Simulation summary

1. the reaction CHC* → CH* + C* on Ru/Si-terminated CsCl-type RuSi(110) precovered with 14.4 Si per nm², 0.97 nm² cell: rev-vdW-DF2 (remark: this method missed its lab check on clean surfaces' barriers; the surface itself rearranges; an adsorbed state may be short-lived) reverse activation energy relative to the separately adsorbed products 2.84 eV
2. the reaction SiHCl3* → SiHCl2* + Cl* on Si-terminated tetragonal MoSi2(112) precovered with 4.0 N(CH3)2 per nm², 1.24 nm² cell: RPBE//rev-vdW-DF2 (remark: the barrier may be too low, as DFT didn't follow the whole path) reverse activation energy relative to the separately adsorbed products 0.42 eV, E_TS relative to the gas-phase reactant 1.57 eV
3. H abstraction from SiH4* forming SiH3* and H* on Ru(10-15) functionalized with 1.8 acac per nm², 1.69 nm² cell, acac: acetylacetonate: r2SCAN+rVV10//rev-vdW-DF2 (remark: the same calculation in rev-vdW-DF2 missed its lab check on clean surfaces' barriers) reverse activation energy relative to the separately adsorbed products 0.30 eV, E_TS relative to the gas-phase reactant -3.66 eV
4. H loss from SiH3CH3* to give SiH2CH3* and H* on the Si-terminated (10-12) facet of TaSi2 already carrying 7.9 Br adatoms per nm², in-plane cell area 1.53 nm²: r2SCAN+rVV10//rev-vdW-DF2 (remark: the same calculation in rev-vdW-DF2 missed its lab check on clean surfaces' barriers; the surface itself rearranges; the layer rearranges into a higher form than its reference, and a lower one may exist; the layer has a lower arrangement that the search missed; may include a further rebuilding of the surface; only an estimate, as no saddle converged) reverse activation energy relative to the separately adsorbed products 1.05 eV
5. reaction CNH* → CN* + H* on Si-terminated IrSi(011) (axes b < a < c) precovered with 15.3 Si per nm², in-plane cell area 1.57 nm²: optB88-vdW//rev-vdW-DF2 (remark: the same calculation in rev-vdW-DF2 missed its lab check on clean surfaces' barriers; the surface itself rearranges; the barrier may be far too high, as the path may not begin at the reactant's lowest pose; the layer is metastable) reverse activation energy relative to the separately adsorbed products 1.64 eV
6. H loss from SiH3CH3* to give SiH2CH3* and H* on the Si-terminated (10-12) facet of NbSi2 already carrying 6.5 Br adatoms per nm², in-plane cell area 1.53 nm²: rev-vdW-DF2 (remark: this method missed its lab check on clean surfaces' barriers; the surface itself rearranges) reverse activation energy relative to the separately adsorbed products 0.79 eV, E_TS relative to the gas-phase reactant 0.37 eV
7. transfer of one hydrogen atom from SiH4* to the surface, leaving SiH3*, on CoSi(100) (Co/Si-terminated, 3.4 preadsorbed CH2CHCH2/nm²), in-plane cell area 1.17 nm²: rev-vdW-DF2 (remark: this method missed its lab check on clean surfaces' barriers; the layer rearranges into a higher form than its reference, and a lower one may exist) reverse activation energy relative to the separately adsorbed products 0.39 eV, E_TS relative to the gas-phase reactant -0.63 eV
8. *CH3OH → *CH3O + *H on Mo(110) predosed with iodine to 6.2 atoms nm⁻², in-plane cell area 1.12 nm²: RPBE//rev-vdW-DF2 reverse activation energy relative to the separately adsorbed products 1.59 eV, change in transition-state energy from the clean surface, with both energies relative to the gas 0.73 eV
9. H loss from Si2H6* to give SiH3SiH2* and H* on the Si-terminated (110) facet of Mo3Si already carrying 7.4 Br adatoms per nm², in-plane cell area 1.35 nm²: optB88-vdW//rev-vdW-DF2 (remark: the same calculation in rev-vdW-DF2 missed its lab check on clean surfaces' barriers; the layer rearranges into a higher form than its reference, and a lower one may exist; an adsorbed state may be short-lived) reverse activation energy relative to the separately adsorbed products 0.72 eV
10. the reaction HCl* → Cl* + H* on Si-terminated PtSi(011) (axes b < a < c) precovered with 7.6 Pt per nm², 1.58 nm² cell: rev-vdW-DF2 (remark: this method missed its lab check on clean surfaces' barriers; the surface itself rearranges; the layer rearranges into a lower form than its reference; the layer has a lower arrangement that the search missed; the saddle has no imaginary mode on a rigid slab) reverse activation energy relative to the separately adsorbed products 1.51 eV
11. elementary step SiHCl3* → SiHCl2* + Cl* on δ-phase Ni2Si(100) in the b < a < c axis setting (Ni termination) with Si pre-adsorbed at 13.4 per nm², in-plane cell area 1.05 nm²: r2SCAN+rVV10//rev-vdW-DF2 (remark: the same calculation in rev-vdW-DF2 missed its lab check on clean surfaces' barriers; the surface itself rearranges) reverse activation energy relative to the separately adsorbed products 2.39 eV
12. the reaction SiHCl3* → SiHCl2* + Cl* on Si-terminated NiSi2(111) precovered with 8.7 Cl per nm², 1.15 nm² cell: optB88-vdW//rev-vdW-DF2 (remark: the same calculation in rev-vdW-DF2 missed its lab check on clean surfaces' barriers; the surface itself rearranges; the layer rearranges into a higher form than its reference, and a lower one may exist; an adsorbed state may be short-lived; the barrier may be too high, as the path starts above the reactants' lowest state) reverse activation energy relative to the separately adsorbed products 1.04 eV
13. the reaction Si3H8* → SiH3SiHSiH3* + H* on Si-terminated C54-TiSi2(111) precovered with 5.9 I per nm², 1.36 nm² cell: rev-vdW-DF2 (remark: this method missed its lab check on clean surfaces' barriers; the surface itself rearranges; the layer rearranges into a higher form than its reference, and a lower one may exist; the layer has a lower arrangement that the search missed) reverse activation energy relative to the separately adsorbed products 1.19 eV
14. surface step Si3H8* → SiH3SiH2* + SiH3* on NiSi(111), nickel/silicon-terminated, precovered by 0.6 iPr-dad per nm², 1.54 nm² cell, iPr-dad: 1,4-diisopropyl-1,4-diazabutadiene: r2SCAN+rVV10//rev-vdW-DF2 (remark: the same calculation in rev-vdW-DF2 missed its lab check on clean surfaces' barriers; a lower path, on which other bonds change too, may exist) reverse activation energy relative to the separately adsorbed products 1.99 eV, E_TS relative to the gas-phase reactant -0.31 eV
15. the reaction HCOOH* → CHOH* + O* on Rh(111) precovered with 1.9 (EtCp) per nm², 1.57 nm² cell: RPBE//rev-vdW-DF2 reverse activation energy relative to the separately adsorbed products 0.86 eV
16. dissociation of adsorbed CHC to adsorbed CH and C on the Ir(111) surface with atomic nitrogen preadsorbed at a coverage of 5.8 nm⁻², in-plane cell area 1.03 nm²: r2SCAN+rVV10//rev-vdW-DF2 (remark: the same calculation in rev-vdW-DF2 missed its lab check on clean surfaces' barriers) reverse activation energy relative to the separately adsorbed products 1.40 eV
17. the reaction N2* → 2 N* on Si-terminated tetragonal WSi2(112) precovered with 14.5 Si per nm², 1.24 nm² cell: r2SCAN+rVV10//rev-vdW-DF2 (remark: the same calculation in rev-vdW-DF2 missed its lab check on clean surfaces' barriers; the barrier may be far too high, as the path may not begin at the reactant's lowest pose; the search may have missed a lower arrangement of the layer) reverse activation energy relative to the separately adsorbed products 4.36 eV, E_TS relative to the gas-phase reactant 0.45 eV, change in transition-state energy from the clean surface, with both energies relative to the gas -0.44 eV
18. the reaction AlH(CH3)2* → Al(CH3)2* + H* on Al/Rh-terminated RhAl(110) precovered with 5.9 Cl per nm², 1.01 nm² cell: rev-vdW-DF2 (remark: this method missed its lab check on clean surfaces' barriers; the layer rearranges into a higher form than its reference, and a lower one may exist) reverse activation energy relative to the separately adsorbed products 0.14 eV, E_TS relative to the gas-phase reactant -2.16 eV